Computed values

Heusler Co2FeSi, hafnium substituting for iron, 1 in 8 by r2SCAN meta-GGA -> density of states within about 0.4 eV of the Fermi energy 0.365 states/eV per atom, spin polarisation near the Fermi level -6.27 %, total spin moment m_s of the cell 43.85 Bohr magnetons, largest local magnetic moment (spin contribution) 3.079 Bohr magnetons
rhombohedral Pb4S2SeTe [R-3m, No. 166], (10-10)-oriented surface, 6.2 Å film by GGA-PBEsol -> IP 4.58 eV
hexagonal SrCuAs [P63/mmc, No. 194], (11-20)-oriented surface, 8.4 Å film by WC -> IP 3.10 eV
orthorhombic Sr6Zn5Al [Cmmm, No. 65] by r2SCAN meta-GGA -> length of lattice vector a 5.485 Å, lattice parameter b 16.50 Å, c lattice constant 7.870 Å, volumetric mass density 4.100 g/cm^3, mean nearest-neighbour (NN) spacing 3.333 Å, shortest interatomic distance d_min 3.292 Å